Formula	Symmetry	Case	Functional	Remark	Surface energy per unit area [J/m^2]
(10-11) rhombohedral Zn3Ge5Re4O6N10 surface	R3m	-	PBEsol	may be polar	1.74
(20-25) rhombohedral TiTa6Fe6 surface	R-3m	-	r²SCAN	-	2.83
(011) orthorhombic NbMnCo surface	Imma	-	r²SCAN	-	2.39
Ti4HgCdZn2B7	P-3m1	(0001) surface	r²SCAN	-	0.18
(0001) rhombohedral Ti3C surface	R-3m	-	PBEsol	-	2.00
Au3Sn	P63/mmc	(10-13) surface	r2SCAN+rVV10	-	0.84
(001) orthorhombic LiRh2O4 surface	Pmn2_1	-	r²SCAN	-	1.26
two-layer pseudowollastonite (CaSiO3)	-	(10-1)-oriented surface	r2SCAN+rVV10	-	0.93
Ba3B2Te6	R-3c	(0001) surface	r²SCAN	-	0.17
(10-11) hexagonal PrPtSb surface	P-6m2	-	r²SCAN	-	0.86
CaHfTeO6	Pna21	(010) surface	r²SCAN	-	1.17
LaScGe	P-62m	(0001) surface	r²SCAN	-	1.15
(010) orthorhombic Ti2Pd2Pt surface	Cmcm	-	r²SCAN	-	1.68
Ni2Mn2Th5N9	I4/mmm	(110) surface	r2SCAN+rVV10	-	1.54
(001) tetragonal SmFe2Si2 surface	I4/mmm	different cut, spin-unpolarized	r²SCAN	-	1.71
(120) tetragonal NbW2B surface	P4_2/n	-	r²SCAN	-	3.13
SrZn12	Fm-3c	(210) surface	r²SCAN	-	1.10
LuScTi4Ni8Pd10	P4mm	(100) surface, no spin	r²SCAN	-	2.05
(001) orthorhombic BaIrIn4 surface	Pmma	-	r²SCAN	-	0.66
(01-15) rhombohedral SrLaAlZrO6 surface	R3	-	r²SCAN	-	1.27
(0001) trigonal Al2Nb6O11 surface	P-3m1	-	r²SCAN	-	1.29
(0001) trigonal Nb7S12F surface	P31m	-	r2SCAN+rVV10	-	0.05
(112) orthorhombic Cs2TiTe3 surface	Cmcm	-	r2SCAN+rVV10	-	0.31
(211) cubic BaLaAlTiO6 surface	F-43m	-	r²SCAN	may be polar	2.54
(21-31) rhombohedral Sc2WAl3 surface	R-3m	-	r²SCAN	-	1.81
CdAl3PbAs5	P1	(112) surface	r²SCAN	-	0.70
(210) tetragonal Cs4TiO4 surface	P4_2/nmc	-	r²SCAN	-	0.20
Cu3TiTe4	P-43m	(211) surface	r2SCAN+rVV10	-	0.66
(101) tetragonal YHf2Ir2 surface	I4/mmm	-	r²SCAN	-	1.73
(010) orthorhombic Ni3GaGe4Si surface	Imm2	non-spin-polarized	r²SCAN	-	0.90
(10-12) hexagonal Al2GeC surface	P6_3/mmc	-	r²SCAN	-	1.23
(211) cubic Mg3Cu2Be surface	Fd-3m	-	r²SCAN	-	1.29